Computed values

r2SCAN run on alpha-FeP4 finished: average QTAIM atomic volume of Fe = 10.2 Å3, average QTAIM atomic volume of P = 15.4 Å3
r2SCAN+U run on Rb2FeO4 in Pnma finished: average QTAIM atomic volume of Rb = 25.0 Å3, average QTAIM atomic volume of Fe = 7.5 Å3, average QTAIM atomic volume of O = 17.5 Å3
r2SCAN run on ordered Mg0.5Zn0.5Pd in P4/mmm finished: average QTAIM atomic volume of Mg = 5.2 Å3, average QTAIM atomic volume of Pd = 20.2 Å3, average QTAIM atomic volume of Zn = 12.9 Å3
r2SCAN+U run on NaNi3O6 in C2/m finished: average QTAIM atomic volume of Na = 9.3 Å3, average QTAIM atomic volume of Ni = 6.9 Å3, average QTAIM atomic volume of O = 13.4 Å3
r2SCAN run on Sc2Au8Al in Immm finished: average QTAIM atomic volume of Sc = 10.2 Å3, average QTAIM atomic volume of Au = 21.4 Å3, average QTAIM atomic volume of Al = 6.3 Å3
r2SCAN run on BiO3Y3 in C2/m finished: average QTAIM atomic volume of Y = 14.3 Å3, average QTAIM atomic volume of Bi = 41.9 Å3, average QTAIM atomic volume of O = 15.7 Å3
r2SCAN+rVV10 run on LaAuBi in P63/mmc finished: average QTAIM atomic volume of La = 23.5 Å3, average QTAIM atomic volume of Au = 26.4 Å3, average QTAIM atomic volume of Bi = 34.4 Å3
r2SCAN run on C2SbSc3 in P63/mmc finished: average QTAIM atomic volume of Sc = 10.4 Å3, average QTAIM atomic volume of C = 17.8 Å3, average QTAIM atomic volume of Sb = 32.7 Å3
r2SCAN run on NaFeTiS3 in P21/m finished: average QTAIM atomic volume of Na = 9.8 Å3, average QTAIM atomic volume of Fe = 11.5 Å3, average QTAIM atomic volume of Ti = 9.4 Å3, average QTAIM atomic volume of S = 27.7 Å3
r2SCAN+rVV10 run on CsRbMgBr4 in P21/m finished: average QTAIM atomic volume of Cs = 40.5 Å3, average QTAIM atomic volume of Rb = 28.9 Å3, average QTAIM atomic volume of Mg = 6.2 Å3, average QTAIM atomic volume of Br = 45.0 Å3
r2SCAN+rVV10 run on C13H8N2O5 in Fdd2 finished: average QTAIM atomic volume of C = 10.1 Å3, average QTAIM atomic volume of H = 5.8 Å3, average QTAIM atomic volume of O = 16.8 Å3, average QTAIM atomic volume of N = 7.1 Å3
r2SCAN run on Ca3Ru4Si4 in I-43m finished: average QTAIM atomic volume of Ca = 13.7 Å3, average QTAIM atomic volume of Ru = 22.4 Å3, average QTAIM atomic volume of Si = 18.1 Å3
r2SCAN run on CaO4Yb2 in Pnma finished: average QTAIM atomic volume of Ca = 11.9 Å3, average QTAIM atomic volume of Yb = 12.1 Å3, average QTAIM atomic volume of O = 14.1 Å3
r2SCAN+rVV10 run on K3Y3TiS8 in R-3m finished: average QTAIM atomic volume of K = 21.1 Å3, average QTAIM atomic volume of Y = 14.4 Å3, average QTAIM atomic volume of Ti = 9.3 Å3, average QTAIM atomic volume of S = 32.6 Å3
r2SCAN+rVV10 run on C13H22O5 in P-1 finished: average QTAIM atomic volume of C = 7.3 Å3, average QTAIM atomic volume of H = 6.3 Å3, average QTAIM atomic volume of O = 15.1 Å3
r2SCAN run on Pd2PtY in P4/mmm finished: average QTAIM atomic volume of Y = 12.8 Å3, average QTAIM atomic volume of Pd = 17.6 Å3, average QTAIM atomic volume of Pt = 20.7 Å3
r2SCAN+U run on CuO5OsPb in C2/c finished: average QTAIM atomic volume of Pb = 21.1 Å3, average QTAIM atomic volume of Cu = 12.4 Å3, average QTAIM atomic volume of Os = 9.9 Å3, average QTAIM atomic volume of O = 13.0 Å3
r2SCAN run on Co3Si5Zr2 in Ibam finished: average QTAIM atomic volume of Zr = 13.4 Å3, average QTAIM atomic volume of Co = 13.9 Å3, average QTAIM atomic volume of Si = 13.4 Å3
r2SCAN+rVV10 run on Sc2SnTe in I41/amd finished: average QTAIM atomic volume of Sc = 12.6 Å3, average QTAIM atomic volume of Sn = 38.4 Å3, average QTAIM atomic volume of Te = 37.7 Å3
r2SCAN run on Zr6FeRh5 in Cmmm finished: average QTAIM atomic volume of Zr = 13.8 Å3, average QTAIM atomic volume of Fe = 17.6 Å3, average QTAIM atomic volume of Rh = 22.0 Å3
r2SCAN run on P3Rh4TiY2 in P-4m2 finished: average QTAIM atomic volume of Y = 14.4 Å3, average QTAIM atomic volume of Ti = 10.3 Å3, average QTAIM atomic volume of Rh = 18.3 Å3, average QTAIM atomic volume of P = 16.8 Å3
r2SCAN run on InPt2ScSr in I-4m2 finished: average QTAIM atomic volume of Sr = 19.1 Å3, average QTAIM atomic volume of Sc = 11.9 Å3, average QTAIM atomic volume of Pt = 30.7 Å3, average QTAIM atomic volume of In = 22.0 Å3
r2SCAN+U run on TlMnF4·H2O in C2/c finished: average QTAIM atomic volume of Tl = 28.3 Å3, average QTAIM atomic volume of Mn = 7.7 Å3, average QTAIM atomic volume of O = 17.2 Å3, average QTAIM atomic volume of H = 1.7 Å3, average QTAIM atomic volume of F = 14.3 Å3
r2SCAN run on CoMnN2 in I-42d finished: average QTAIM atomic volume of Co = 9.7 Å3, average QTAIM atomic volume of Mn = 8.7 Å3, average QTAIM atomic volume of N = 11.3 Å3
r2SCAN run on ZrPt6Zn in P4/mmm finished: average QTAIM atomic volume of Zr = 11.2 Å3, average QTAIM atomic volume of Pt = 17.1 Å3, average QTAIM atomic volume of Zn = 10.1 Å3
r2SCAN run on Ag2In7Sr3 in R-3m finished: average QTAIM atomic volume of Sr = 21.8 Å3, average QTAIM atomic volume of Ag = 24.2 Å3, average QTAIM atomic volume of In = 29.6 Å3
r2SCAN+rVV10 run on Zr2PS2 in R-3m finished: average QTAIM atomic volume of Zr = 12.9 Å3, average QTAIM atomic volume of P = 23.4 Å3, average QTAIM atomic volume of S = 27.9 Å3
r2SCAN run on BaGeIn2Mg in Imm2 finished: average QTAIM atomic volume of Ba = 29.1 Å3, average QTAIM atomic volume of Mg = 8.8 Å3, average QTAIM atomic volume of In = 32.6 Å3, average QTAIM atomic volume of Ge = 34.7 Å3
r2SCAN run on K3O7Si2Tm in P63/mcm finished: average QTAIM atomic volume of K = 19.3 Å3, average QTAIM atomic volume of Tm = 12.5 Å3, average QTAIM atomic volume of Si = 2.8 Å3, average QTAIM atomic volume of O = 16.7 Å3
r2SCAN run on In3La3Zn2 in Immm finished: average QTAIM atomic volume of La = 24.9 Å3, average QTAIM atomic volume of Zn = 20.6 Å3, average QTAIM atomic volume of In = 31.4 Å3
r2SCAN run on H4Mg7O24P6 in P-1 finished: average QTAIM atomic volume of Mg = 4.8 Å3, average QTAIM atomic volume of H = 1.2 Å3, average QTAIM atomic volume of P = 2.7 Å3, average QTAIM atomic volume of O = 15.0 Å3
r2SCAN+U run on CoF3 in I4/mcm finished: average QTAIM atomic volume of Co = 7.1 Å3, average QTAIM atomic volume of F = 14.7 Å3